Calculated properties

crystal & space group & case & functional & remark & result \\
\hline
AsGe$_{9}$S$_{9}$Se$_{8}$ & - & atomically thin sheet, middle one of the dopant pairs & DFT-r2SCAN & doubtful: the cells may differ in a second way, such as a distortion that only some of them made, so their differences needn't come from the stated change & pair interaction energy (negative = attractive) -0.775 eV \\
beta-Li$_{3}$O$_{4}$Ta & C2/c & palladium replacing lithium (Pd$_{\mathrm{Li}}$) (site 1 of 3), 1-in-12 replacement & vdW-DF & - & net spin magnetisation per cell 1 μB; maximum spin magnetic moment on a single atom 0.686 μB \\
ζ′-Au$_{5}$Sn & - & gallium replacing gold (Ga$_{\mathrm{Au}}$) (next to 9 Au and 3 Sn), 1-in-20 replacement & TASK & doubtful & density of states N(E) averaged over approximately E$_{F}$ ± 0.4 eV 0.244 states/eV per atom \\
Co$_{2}$FePt & I-4m2 & (100) facet, 5.4 Å thick layer & HISS & - & vacuum work function 4.32 eV \\
Ru3RhPt2 & P3m1 & (11-20) surface, 5.4 Å film & DFT-PBEsol & - & surface energy per unit area 3.11 J/m^2 \\
MnAlSi & P4/nmm & (001) surface, 22.8 Å film & DFT (LDA) & - & net magnetization 0.51 μB/atom \\
RhIn2 & P-62m & (10-10) surface, 12.8 Å film & HISS & - & density of states N(E) averaged over approximately E$_{F}$ ± 0.2 eV 0.361 states/eV per atom \\
Ba$_{3}$LaO$_{9}$Sn$_{2}$ & P-3m1 & aluminum replacing tin (Al$_{\mathrm{Sn}}$), 1-in-4 replacement & DFT-r2SCAN & - & substitutional energy -1.08 eV \\